DFT results

Formula  Case  Method  Remark  Change in transition-state energy from the clean surface, with both energies relative to the gas [eV]
the reaction SiH3CH3* → CH3* + SiH3* on Ni-terminated δ-Ni2Si(100) (axes b < a < c) precovered with 7.6 CH3 per nm²  1.05 nm² cell  rev-vdW-DF2  this method missed its lab check on clean surfaces' barriers; the layer rearranges into a higher form than its reference, and a lower one may exist; the search may have missed a lower arrangement of the layer; only an estimate, as no saddle converged; it binds differently on the clean surface; the clean surface's value is doubtful  2.96
the reaction CH3CH2I* → CH3CHI* + H* on Rh(111) precovered with 1.9 (MeCp) per nm²  1.57 nm² cell  rev-vdW-DF2  this method missed its lab check on clean surfaces' barriers; only an estimate, as no saddle converged; the clean surface's cell may differ in width; the clean surface's value is doubtful; further bonds break past the saddle; the top lies below the separated reactants or products  0.22
reaction SiH3CH3* → CH3* + SiH3* on Si-terminated tetragonal MoSi2(112) precovered with 3.6 (Cp) per nm²  1.65 nm² cell  r²SCAN+rVV10//rev-vdW-DF2  the same calculation in rev-vdW-DF2 missed its lab check on clean surfaces' barriers; the barrier may be too high, as the path starts above the reactants' lowest state; the layer rearranges into a higher form than its reference, and a lower one may exist; the search may have missed a lower arrangement of the layer; the clean surface was searched harder than the layer; the clean surface's cell may differ in width; it binds differently on the clean surface  1.37
SiH2Cl2(ads) → SiH2Cl(ads) + Cl(ads) on TaSi2(10-12) (Si termination, Br precoverage 7.9 nm⁻²)  1.53 nm² cell  rev-vdW-DF2  this method missed its lab check on clean surfaces' barriers; the layer has a lower arrangement that the search missed; the surface itself rearranges; the layer rearranges into a higher form than its reference, and a lower one may exist; may include a further rebuilding of the surface; only an estimate, as no saddle converged; it binds differently on the clean surface  2.62
surface reaction CH3CH(CH3)OH* → CH3CH(CH3)O* + H* on the (111) face of iridium at an initial methylcyclopentadienyl (MeCp) coverage of 1.9 nm⁻²  1.61 nm² cell  rev-vdW-DF2  this method missed its lab check on clean surfaces' barriers; it binds differently on the clean surface; the clean surface's cell may differ in width  0.10
N2O* → N2* + O* step on the (0001) facet of Ru precovered with 1.3 COD per nm²  1.59 nm² cell, cod: 1,5-cyclooctadiene  optB88-vdW//rev-vdW-DF2  the same calculation in rev-vdW-DF2 missed its lab check on clean surfaces' barriers; the clean surface's value is doubtful; the clean surface's cell may differ in width  -0.16
reaction Ni(tmeda)Cl2* → NiCl2* + tmeda* on Al/Ni-terminated NiAl(110) precovered with 11.0 H per nm²  1.64 nm² cell, tmeda: tetramethylethylenediamine  RPBE//rev-vdW-DF2  the clean surface's value is doubtful; only an estimate, as no saddle converged; may be bound too weakly, as this method favours another spin; it binds differently on the clean surface  0.00
the reaction MoCp(CO)2(NO)* + O* → Mo(CO)2(NO)* + cyclo[CH(O)CHCHCHCH]* on Mo(321) precovered with 10.8 O per nm²  1.67 nm² cell  rev-vdW-DF2  this method missed its lab check on clean surfaces' barriers; the surface itself rearranges; the layer rearranges into a higher form than its reference, and a lower one may exist; only an estimate, as no saddle converged; the clean surface's cell may differ in width; the clean surface's value is doubtful  3.09
decomposition of adsorbed CHC to adsorbed C2 and adsorbed H on silicon-terminated NbSi2(10-12) with 11.7 preadsorbed silicon atoms per square nanometer  1.53 nm² cell  optB88-vdW//rev-vdW-DF2  the same calculation in rev-vdW-DF2 missed its lab check on clean surfaces' barriers; the layer has a lower arrangement that the search missed; the barrier may be too high, as the path starts above the reactants' lowest state; the surface itself rearranges; a lower path, on which other bonds change too, may exist  1.20
the reaction TiBr4* → TiBr3* + Br* on Al-terminated Al3Ti(110) precovered with 17.1 H per nm²  1.4 nm² cell  rev-vdW-DF2  this method missed its lab check on clean surfaces' barriers; the layer rearranges into a higher form than its reference, and a lower one may exist; the search may have missed a lower arrangement of the layer; it binds differently on the clean surface; the clean surface's value is doubtful  1.30
bond scission step AlI3* → AlI2* + I* on the Al/Sc-terminated (111) facet of Al3Sc at an initial coverage of 7.7 Br* per nm²  1.16 nm² cell  r²SCAN+rVV10//rev-vdW-DF2  the same calculation in rev-vdW-DF2 missed its lab check on clean surfaces' barriers; it binds differently on the clean surface  3.35
SiH2Cl2* → SiH2Cl* + Cl* step on a NiSi(111) slab with Ni/Si termination and 1.3 iPr-amd per nm² already adsorbed  1.54 nm² cell, iPr-amd: N,N'-diisopropylacetamidinate  rev-vdW-DF2  this method missed its lab check on clean surfaces' barriers; the clean surface's cell may differ in width; the clean surface's value is doubtful; it binds differently on the clean surface  0.09